Simulation summary

formula, case, functional, result
"bare low-quartz SiO2(0001), reconstructed with surface siloxane bridges, plus 0.7 added HCl per nm²", "recoil ejection of Cl from the surface, kick along the outward normal to the Cl atom, which has 1 Cl-Si bond to the surface and is outermost, 1.44 nm² cell at 0 K, one trajectory after a recoil of 6.191 eV", r2SCAN molecular dynamics, magnetic moment within the Cl's atomic spheres (at 10.3 fs) 0.00 μB; magnetic moment within the Cl's atomic spheres (at 20.8 fs) 0.00 μB; magnetic moment within the Cl's atomic spheres (at 34.3 fs) 0.00 μB; magnetic moment within the Cl's atomic spheres (at 52.3 fs) 0.48 μB; magnetic moment within the Cl's atomic spheres (at 76.3 fs) 0.53 μB; magnetic moment within the Cl's atomic spheres (at 104.8 fs) 0.62 μB
"initially bare cubic TaN(100), then modified (N replaced by 3 Cl: 2.6 per nm²)", "recoil ejection of Cl from the surface, kick along the outward normal to the Cl atom, which has 1 Cl-Ta bond to the surface and is outermost, 0.77 nm² cell at 0 K, one trajectory after a recoil of 4.493 eV", r2SCAN molecular dynamics, magnetic moment within the Cl's atomic spheres (at 10.61 fs) 0.00 μB; magnetic moment within the Cl's atomic spheres (at 23.95 fs) 0.00 μB; magnetic moment within the Cl's atomic spheres (at 40.26 fs) 0.07 μB; magnetic moment within the Cl's atomic spheres (at 59.91 fs) 0.26 μB; magnetic moment within the Cl's atomic spheres (at 82.36 fs) 0.36 μB